{"compound": "rhombohedral Cu₄Ge₃O₈", "space_group": "#166", "system": "temperature: 600, doping: 21", "method": "r2SCAN meta-GGA", "n-type power factor anisotropy at 600 K (best-axis peak over worst-axis value at the same doping)": 1.5, "complexity factor Nv*K* for p-type doping of 10²¹ carriers/cm³ at 600 K": 2.1, "ratio of the maximum p-type power factor along the best axis to the worst-axis power factor at the same carrier concentration and 600 K": 1.7}
{"compound": "orthorhombic SrCdO₂", "space_group": "#59", "method": "Boltzmann transport at a constant relaxation time (r2SCAN's bands fitted to HSE06's, with spin-orbit coupling)", "n-type power factor anisotropy at 600 K (best-axis peak over worst-axis value at the same doping)": 1.4, "ratio of the maximum p-type power factor along the best axis to the worst-axis power factor at the same carrier concentration and 600 K": 1.9, "complexity factor Nv*K* for p-type doping of 10²¹ carriers/cm³ at 600 K": 15.1}
{"compound": "pyrite-type ruthenium ditelluride", "system": "temperature: 600, doping: 21", "method": "r2SCAN meta-GGA", "n-type power factor anisotropy at 600 K (best-axis peak over worst-axis value at the same doping)": 1.0, "complexity factor Nv*K* for p-type doping of 10²¹ carriers/cm³ at 600 K": 2.8, "ratio of the maximum p-type power factor along the best axis to the worst-axis power factor at the same carrier concentration and 600 K": 1.0}